transition state for the gas-phase silylation reaction TaI5 + SiHCl3 → Ta(SiCl3)I4 + HI, singlet pathway
functional: ωB97X-D3(BJ)
Ta-I distance (breaking bond): 3.40 Å
Ta-I Mayer bond order (breaking bond): 0.37
H-Si distance (breaking bond): 1.99 Å
H-Si Mayer bond order (breaking bond): 0.11
Ta-Si distance (forming bond): 2.69 Å
Ta-Si Mayer bond order (forming bond): 0.78